DFT results

[r2SCAN+rVV10] Sc₂ZrO₅ in P1, spin polarization neglected: mass density = 4.55 g/cm3, crystal binding energy relative to isolated atoms = 7.36 eV atom⁻¹
[r²SCAN] ZrMn₂Fe₆ in I4₁/amd, (116) slab: surface energy σ = 2.0 J m⁻²
[PBEsol] Co₈Ge in I4/mmm: shear modulus G = 103 GPa, E-modulus = 269 GPa
[r²SCAN] Ni3Mo2N4 in Pc: average volume per atom = 11 A^3/atom
[r2SCAN+rVV10] Co₃TiS₅ in C2/m: heat of formation = -0.8 eV atom⁻¹
[PBEsol] B20 FeGe in P213: shear modulus G = 96 GPa, E-modulus = 246 GPa
[PBEsol] infinite-layer NdNiO₂: shear modulus G = 84 GPa, E-modulus = 216 GPa
[r2SCAN+rVV10] rock-salt cadmium telluride: net spin moment = 0.0 Bohr magnetons per atom
[HSE06] Sc₂O₂Se in P3̄m1: computed direct band gap = 2.93 eV
[r2SCAN+U] CrTiO4 in Cmmm: average volume per atom = 10 A^3/atom
[r2SCAN+rVV10] ZrZnBi₂ in P6mm: heat of formation = 0.0 eV atom⁻¹
[r²SCAN] Li₃Te₂ in P6/mmm: average volume per atom = 23 A^3/atom
[r2SCAN+rVV10] Ag₂MnSe₃S in P2₁/c: average volume per atom = 21 A^3/atom
[r²SCAN] Sr3AlWN5 in C2/m: mass density = 5.47 g/cm3, decomposition energy (negative if stable) = 44 meV per atom, crystal binding energy relative to isolated atoms = 5.32 eV atom⁻¹
[r²SCAN] BaGeIrO₆ in P3̄1c: mass density = 6.30 g/cm3, decomposition energy (negative if stable) = 22 meV per atom, crystal binding energy relative to isolated atoms = 5.05 eV atom⁻¹
[r2SCAN+rVV10] AuGeSe₃ in P2₁/c: mass density = 6.78 g/cm3, decomposition energy (negative if stable) = 82 meV per atom, crystal binding energy relative to isolated atoms = 3.33 eV atom⁻¹
[r²SCAN] Hf₃ZrCrFeAl₆ in R3m: average volume per atom = 17 A^3/atom
[r2SCAN+rVV10] Au₃SbSe₄ in Pm3̄m: heat of formation = 0.1 eV atom⁻¹
[r²SCAN] Ba2GeO3 in Pnma: heat of formation = -2.5 eV atom⁻¹
[r²SCAN] ZnMo₂O₅ in Cm (remark: the magnetic order is undecided): highest magnetic moment on any atom = 1.03 μB, magnetic polarization J = 0.03 T, lowest energy among non-FM spin configurations, referenced to FM = 0.0 meV per magnetic atom
[r2SCAN+rVV10] ScNbSe₄ in P3̄m1: mass density = 5.11 g/cm3, decomposition energy (negative if stable) = 213 meV per atom, crystal binding energy relative to isolated atoms = 4.76 eV atom⁻¹, DOS at EF = 0.54 per eV per atom
[r²SCAN] YIn₃N₄ in Pmn2₁: heat of formation = -0.5 eV atom⁻¹
[r²SCAN] bismuth phosphate in P2₁3, (110) slab: surface energy σ = 0.6 J m⁻²
[r²SCAN] Mg₂NbN₃ in Cmc2₁: clamped-ion permittivity ε∞ computed with the r2SCAN functional = 5.25
[r2SCAN+rVV10] Ta2Te5 in P63/mmc: average volume per atom = 29 A^3/atom
[HSE06] cesium hexafluorophosphate in F4̄3m: computed direct band gap = 9.55 eV
[r2SCAN+rVV10] Rh₂GeS₅ in C2: average volume per atom = 19 A^3/atom
[r²SCAN] bixbyite indium(III) oxide in Ia3̄: net spin moment = 0.0 Bohr magnetons per atom
[HSE06] CaMgCu₂As₂ in P2₁/m: computed energy band gap = 0.2 eV
[r2SCAN+rVV10] Ca₂SBr₂ in R3̄m: average volume per atom = 28 A^3/atom
[r2SCAN+rVV10] Ag4SeS in P21, (100) surface: surface energy σ = 0.6 J m⁻²
[r2SCAN+U] NiTe2O5 in Pnma: computed direct band gap = 3.10 eV